DFT results

- Ti2W2C3 (space group C2/m): hybrid DFT (HSE06) computed band gap 0.0 eV
- AgP2BiS6 (space group P-1, triclinic), As-on-S substitution (AsS) (site 2 of 6), 1 in 24: r²SCAN+D3(BJ)-ATM (remark: doubtful: it includes the strain energy of another functional's geometry) substitution energy 1.6 eV
- ordered PbSn2S1.5Se1.5 (space group P-3m1, trigonal): SOGGA11 (remark: doubtful: the k-points may have missed a band edge, or a crossing of bands) computed widest gap near the Fermi level 0.798 eV, computed gap between filled and empty levels 0.798 eV
- La2AgCu3Al4 (space group P-4m2, tetragonal): DFT (r2SCAN) density of states within about 0.4 eV of the Fermi level 0.599 states/eV per atom
- V6PtGa (space group Pm-3), neutral Pt vacancy, 32-atom cell, from the pure elements: r²SCAN+D3(BJ)-ATM defect formation energy 5.4 eV
- Ga4N3P (space group I-42m, tetragonal), neutral N monovacancy (VN) (site 1 of 2), 32-atom cell, from the pure elements: TM (remark: doubtful: the cell isn't fully relaxed) defect formation energy 2.8 eV
- CuAuAl2Se4 (space group I-4, tetragonal): CAM-B3LYP volume 23 Å³ per atom
- Rb2LiCrBr6 (space group P-3m1, trigonal): PET-OMat-S+D3(BJ) (machine-learned potential) (remark: without LO-TO splitting) top optical phonon 337 cm⁻¹